{"formula": "Zr5Al13Ge2(110) surface", "sg": "I4/m, No. 87", "xc": "r2SCAN meta-GGA", "surface energy [J/m2]": 1.71}
{"formula": "CaSiAs2(110) surface", "sg": "I-42d, No. 122", "xc": "r2SCAN+rVV10", "surface energy [J/m2]": 0.74}
{"formula": "SrPt3O6(100) surface", "sg": "C2/m, No. 12", "xc": "r2SCAN meta-GGA", "surface energy [J/m2]": 0.55}
{"formula": "MgNi2O3(103) surface", "sg": "Immm, No. 71", "xc": "r2SCAN meta-GGA", "surface energy [J/m2]": 1.12}